DFT results

reaction Ru(CH2CHCHCH2)(PhEt)* + O* → Ru(PhEt)* + CH2CHCHCH2O* on Ru(0001), PhEt: ethylbenzene by r2SCAN+rVV10//rev-vdW-DF2 (remark: this method puts whole depositions too far uphill; a bond is so stretched that an adsorbate may be little more than its pieces) → energy of reaction with all species adsorbed separately 0.36 eV
initially clean Al(100) surface with F at a coverage of 25.1 × 10¹⁴ cm⁻², recoil ejection of F from the surface, outward normal impulse on an outermost fluorine atom bound to the surface via 2 aluminum neighbors, 1.27 nm² simulation cell at 0 K by r²SCAN → mean fluorine-aluminum bond length to the surface before the kick 1.83 angstrom, pre-recoil Bader charge QB of the F that receives the kick -0.85 e, mean Bader charge ⟨q_Al⟩ of its bonding partners before the recoil 2.57 e
(101)-oriented α-cristobalite SiO₂ with surface concentrations of 2.4 × 10¹⁴ OSi(CH3)3/cm² and 2.4 × 10¹⁴ OH/cm², Cl atom (in Cl2Si; bonded to Si; one of 2 alike) of reacted SiCl2 (turned into CH3Cl2Si (with CH3 from the slab, on Si)), coverage 0.61 × 10¹⁴ cm⁻² by HSE06 ΔSCF on r2SCAN+rVV10 geometries (remark: not checked against measurements; one of several forms of this termination; other products may be lower) → chemical shift ΔEb of the chlorine 2p3/2 binding energy relative to chlorine bonded to silicon in SiCl₂ vapour -1.81 eV
hafnium oxide (HfO₂) (space group Pca2₁), Zr(Hf)-F(O) pair, charge 0, spin 1/2, on the O site with 3 Hf at a mean 2.10 Å, about C1 symmetry, nucleus: F with 1 Zr at 2.21 Å, 2 Hf at 2.24 to 2.26 Å and 1 O at 2.45 Å, part of the defect, 2.21 Å from the atom with the most spin by PBEsol on HSE06 geometries (remark: the electron may be partly the host's own) → local spin population from Voronoi analysis 0.016 electrons
hydrogen-passivated Ge(100)-2×1 surface with one hydrogen atom on each dimer atom, etch step (*Ge)2(*GeH)GeF + HF(g) + NH3(g) → (*Ge)2GeF2 + *GeH2 + NH3(g) (HF breaking the Ge-Ge dimer bond, with NH3 as the proton's relay), in-plane cell area of 1.28 nm² by HSE06-D3(BJ)//r2SCAN+rVV10 (remark: r2SCAN+rVV10 missed its lab check on barriers) → activation barrier relative to the adsorbed reactants 0.90 eV, effective barrier (largest energy rise from an earlier to a later state along the pathway, including desorption) 0.90 eV
substitutional chlorine impurity (Cl_O) in an amorphous oxide of Ga and Zn in the atomic ratio 1:5, mean over sites, Fermi level at the conduction band minimum, against ½Cl₂ and ½O₂ by HISS (remark: a learned potential made the glass; not checked against measurements) → defect formation energy E^f[X^q] for q = +1 2.15 eV
C_O+H near the a-SiO₂/a-InGaZnO₄ interface (model 2), 3.7 Å into the a-InGaZnO₄ from interface 1 by HSE (remark: one site in one model; one charge is only metastable; the glass itself may hold the carrier; the passivant doesn't stay bonded at the defect; includes a wider rearrangement of the stack; an unsure charge correction; its depth differs with its charge; this method missed its lab check) → (+7/+5) charge transition level above the a-InGaZnO₄ VBM 2.99 eV, (+7/-1) charge transition level above the a-InGaZnO₄ VBM 2.63 eV, (+5/+3) charge transition level above the a-InGaZnO₄ VBM 2.67 eV
magnesium oxide (MgO) (space group Fm3̄m), Na(Mg)-Ga(Mg) pair, charge -1, spin 1/2, about C2v symmetry, nucleus: O with 5 Mg at 2.03 to 2.10 Å and 1 Ga at 2.29 Å, 2.29 Å from the atom with the most spin, mean of 2 alike by HSE (remark: this charge is never the stable one) → atomic p spin population ρp (PAW sphere) 0.051 electrons
zinc-blende InP (space group F-43m), P on In's site next to interstitial H, charge +1, atom: P with 3 P at 2.26 Å, part of the defect by HSE06 ΔSCF on r2SCAN geometries (remark: such values missed their lab check, which had only other elements; one k-point can split like atoms by about 0.3 eV) → P 2p binding energy shift with respect to the pristine bulk 2.12 eV
amorphous In-Ga-Zn oxide (In:Ga:Zn = 3:2:1), H on metal at an O vacancy holding one H (charge +1) by HSE06 on r2SCAN geometries (remark: such values missed their lab check, which had only other elements; a learned potential made the glass; some sites include a lasting rearrangement of the glass) → ²H NQCC magnitude abs(C_Q), averaged over the 6 sites where it is bonded to 1 In and 1 Ga 0.064 MHz
reactant complex of the gas-phase ligand exchange Al(C2H5)2(CH3) + Al(CH3)3 → Al(C2H5)(CH3)2 + Al(C2H5)(CH3)2, spin multiplicity 1 by r2SCAN-D4//ωB97X-D3(BJ) (remark: not checked against measurements) → H − H(separated reactants) at 298 K -99.1 kJ/mol
hafnium nitride (HfN) (space group Fm3̄m), potassium impurity atoms dissolved, chemical potentials bounded by the elemental phases or spontaneous vacancy formation, competing compounds not considered by optB86b-vdW on r2SCAN geometries (remark: the same calculation in r2SCAN missed its lab check) → equilibrium activation energy for diffusion by the Hf vacancy mechanism, relative to its most stable site (Hf-rich limit) 6.10 eV, equilibrium activation energy Q for diffusion via Hf vacancies in the N-rich limit, measured from its lowest-energy site 4.44 eV
amorphous multicomponent oxide with In, Ga and Zn cations in a mole ratio of 1:2:1, O atom (bonded to 1 In and 2 Ga; 3.24 Å from the defect) at an O vacancy (charge 0; the missing O was bonded to 1 In, 1 Ga and 1 Zn; nearest metals Ga at 1.6 Å, Zn at 1.8 Å, In at 2.5 Å, Zn at 3.2 Å and Ga at 3.3 Å) by HSE06 on r2SCAN geometries (remark: such values missed their lab check; a learned potential made the glass) → oxygen-17 quadrupolar coupling C_Q 6.43 MHz
dissociation of adsorbed SiCl₄ into SiCl₃* and Cl* on Si-terminated CoSi₂(111) bearing 6.3 CH₂CHCH₂ per nm², A = 1.12 nm² by harmonic transition-state theory on r2SCAN+rVV10//rev-vdW-DF2 (remark: the same calculation in rev-vdW-DF2 missed its lab check on clean surfaces' barriers; the surface itself rearranges; the barrier may be too high, as the path starts above the reactants' lowest state; the layer rearranges into a higher form than its reference, and a lower one may exist; the search may have missed a lower arrangement of the layer; the barrier may be too low, as DFT didn't follow the whole path; may be too fast, as any rise to the separated fragments isn't counted) → decadic logarithm of the forward rate coefficient in s⁻¹ at 200 °C -14.9, decadic logarithm of the forward rate coefficient in s⁻¹ at 300 °C -10.0, decadic logarithm of the forward rate coefficient in s⁻¹ at 400 °C -6.6
pristine Si(001)(2×1), gain peak (mostly the antisymmetric stretch of H bonded to Si and Sn) in the infrared difference spectrum (after less before, reacting groups only, field normal to the surface, 20 cm-1 line width) of the step SnH4(g) → SnH3* + H* (at neighbouring atoms of two dimers in one row (bare Si and bare Ge)), simulation cell of 2.4 nm² by r2SCAN+rVV10 (remark: the product may have lower forms) → harmonic frequency 1394 1/cm
Sn replacing Zn near the interface of an amorphous Al₂O₃ layer on amorphous InGaZn₄O₇, 0.3 Å from interface 2 in a-Al₂O₃, coordinated by 3 O by HISS (remark: one site in one model; the same calculation in HSE06 missed its lab check) → effective correlation energy U for defect charge q = +1 -0.50 eV
wurtzite aluminum nitride, Sc(Al)-B(Al) pair, +1 charge state, S = 1/2, symmetry close to Cs by PBEsol on HSE06 geometries → sum of Al atomic spin populations 0.02 electrons, sum of B atomic spin populations 0.00 electrons, sum of N atomic spin populations 0.97 electrons, sum of Sc atomic spin populations 0.00 electrons
zinc-blende AlAs (space group F-43m), vacancy of As, net spin 0 μB at charge +3 and 1 μB at charge +2 by HISS (remark: one charge is never the lowest (negative U); this method missed its lab check) → (2+/3+) charge transition level above the VBM 0.67 eV, (2+/3+) charge transition level below the CBM 1.71 eV
C_Te–V_Te complex with the vacancy across the layer in free-standing monolayer 2H-MoTe₂ by HSE (remark: not checked against measurements) → Eb (positive means attraction) for neutral defects 1.48 eV
H_i in a-In-Mg-O (In:Mg = 5:1), realization no. 3 of the 145-atom cell, electron chemical potential at the CBM, atomic reference ½H₂ by HSE06 (relaxed in HSE06) (remark: a learned potential made the glass; the activation energy is too high, to judge by measurements on In-Ga-Zn oxides) → E_form,min + E_mig (long-range), charge +1 -0.03 eV
gas-phase ligand exchange Ru(EtCp)(dmpd) + AlCl3 → Ru(dmpd)Cl + Al(EtCp)Cl2, dmpd: 2,4-dimethylpentadienyl by r2SCAN-D4//ωB97X-D3(BJ) (remark: not checked against measurements) → ΔH_rxn at 298 K 181.2 kJ/mol
the reaction AlH(CH3)2* → AlH(CH3)* + CH3* on Al/Ir-terminated IrAl(110) precovered with 9.8 F per nm², 1.02 nm² cell by rev-vdW-DF2 (remark: this method missed its lab check on clean surfaces' barriers; the layer has a lower arrangement that the search missed; the saddle has no imaginary mode on a rigid slab; the surface itself rearranges; the layer rearranges into a higher form than its reference, and a lower one may exist; the search may have missed a lower arrangement of the layer; may include a further rebuilding of the surface) → TS energy vs. gas-phase reactant -3.88 eV
the aqueous cleavage of the Ga-N bond of Ga(OH)F(H2O)-NHGa(OH)2(H2O) (a cluster model of GaN) by F⁻, 3 further explicit waters, etchant at 1 mol/L, a path on which the metal first binds the new group by B3LYP-D4/C-PCM (remark: this method missed its lab check; the metal has fewer neighbors than in many solids, so may react far more easily than its film; the metal may hold too few waters; ωB97M-V's barriers on metals are below measured ones; forms with a further bridge, which can be much lower, were left out) → free energy rise between the two structures that determine the ωB97M-V barrier (25 °C) 54.6 kJ/mol
Mg/Si co-substituted wurtzite AlN with cation-site fractions of 8.33% Mg and 8.33% Si, film orientation (0001), biaxial strain -1%, one Al₄₀Mg₄Si₄N₄₈ SQS, switching path: uniform, via layered hexagonal by r2SCAN+rVV10 (remark: this method missed its lab check; real films switch at far lower fields) → homogeneous-switching coercive field from the path's steepest slope, forward 42.9 MV/cm, intrinsic Ec from the steepest slope of the path (backward) 42.7 MV/cm
cubic yttrium oxide, Hᵢ-N(O) pair, charge +1, spin 1/2, about C1 symmetry, nucleus: O with 4 Y at 2.30 to 2.34 Å, 2.72 Å from the atom with the most spin by r2SCAN on HSE06 geometries (remark: this charge is never the stable one; in a test radical the isotropic part was over 25% off the all-electron value) → ¹⁷O hyperfine coupling (Axx + Ayy + Azz)/3 -25.9 MHz, axial component of the ¹⁷O hyperfine tensor, (A∥ − A_iso)/2 -21.2 MHz
bixbyite indium oxide, Vac(In)-N(O) pair, at the In site with 6 O neighbors (average distance 2.19 Å), spin moment 0 μB in the +2 charge state and 1 μB in the +1 charge state by HSE06 + one-dimensional multiphonon theory (remark: it has rearranged away from the named sites; one charge is never the lowest (negative U); from an extrapolated curve; other routes probably dominate; such values missed their lab check badly, and real capture can be far faster) → direct multiphonon-emission cross section for conduction-band electron capture at 300 K, q = +2 7.8e-19 cm², direct multiphonon-emission cross section for conduction-band electron capture at 150 K, q = +2 1.5e-21 cm², direct multiphonon-emission cross section for conduction-band electron capture at 450 K, q = +2 1e-17 cm², nonradiative electron capture coefficient at 300 K, direct multiphonon emission, for a center initially in charge state +2 1.9e-11 cm³/s, activation energy of the electron capture cross-section near 300 K, charge state +2 0.20 eV
Cu₂O(111) (clean surface), C atom (bonded to H and 2 C) of intact adsorbed acetylacetone (enol), coverage 0.81 × 10¹⁴ cm⁻² by r2SCAN ΔSCF on r2SCAN+rVV10 geometries (remark: not checked against measurements; another termination may be more stable; the surface is metastable, as it has a lower form; includes a rearrangement of the slab; less sure, as electrons probably drifted into a level that the hole pulls down) → C 1s core-electron binding energy shift (ΔCEBE) from the C whose bonded neighbours are H and 2 C in gas-phase H(acac) 0.02 eV, final-state (screening) part of the C 1s shift (relative to C bonded to H and 2 C in gaseous Hacac) -1.42 eV
4H-SiC (space group P63mc), B on Si's site next to interstitial F, 4H polytype, charge -1, spin 1/2, on the quasi-cubic site of Si, about C1 symmetry, nucleus: Si with 4 C at 1.83 to 1.89 Å, 4.29 Å from the atom with the most spin by r2SCAN on HSE06 geometries (remark: this charge is never the stable one) → local spin population from Voronoi analysis 0.016 electrons
wurtzite gallium nitride (space group P6₃mc), Ca(Ga)-As(N) pair, charge +2, spin 1/2, about C1 symmetry, nucleus: N with 4 Ga at 1.94 to 1.97 Å, 3.28 Å from the atom with the most spin by HSE → smallest-magnitude principal value of the ¹⁴N hyperfine tensor 6.00 MHz, intermediate-magnitude principal value of the ¹⁴N hyperfine tensor 6.03 MHz, largest-magnitude principal value of the ¹⁴N hyperfine tensor 16.2 MHz, core-polarization correction to the ¹⁴N Fermi-contact hyperfine coupling -3.36 MHz
amorphous Ga-Zn oxide (Ga:Zn = 1:1), O atom (bonded to 1 Ga and 2 Zn; 3.52 Å from the defect) at interstitial H (charge +1; as a hydroxyl; nearest metals Ga at 2.4 Å, Zn at 2.7 Å, Ga at 2.8 Å, Zn at 2.8 Å and Ga at 3.4 Å) by r²SCAN (remark: such values missed their lab check; a learned potential made the glass; the sign means little, as η is near 1) → oxygen-17 quadrupolar coupling C_Q 3.83 MHz, EFG tensor asymmetry 0.93
sapphire (alumina), Sn(Al), spin state with total moment 1 μB for defect charge 0 and 0 μB for defect charge -1 by r2SCAN + one-dimensional multiphonon theory with HSE06 coupling (remark: one charge is never the lowest (negative U); such values missed their lab check badly, and real capture can be far faster) → direct multiphonon-emission cross section for conduction-band electron capture at 300 K, q = 0 1e-14 cm²
reaction Ti(N(CH3)2)2Cl2* + SiCl3* → Ti(N(CH3)2)2Cl* + SiCl4* on Si/Ti-terminated Ti5Si3(0001) by harmonic transition-state theory on r2SCAN+rVV10//rev-vdW-DF2 (remark: the same calculation in rev-vdW-DF2 missed its lab check on barriers; run without spin, with rev-vdW-DF2's change with spin added; the program warned about an electronic state; the barrier may be far too high, as the path may not begin at the reactant's lowest pose; further bonds break past the saddle) → log10 of the forward rate constant in s⁻¹ at 200 °C, per site at unit coverages -7.5, log10 of the forward rate constant in s⁻¹ at 300 °C, per site at unit coverages -4.0, log10 of the forward rate constant in s⁻¹ at 400 °C, per site at unit coverages -1.5, lg(k_rev/s⁻¹) at 300 °C, site-normalised, unit coverages 5.8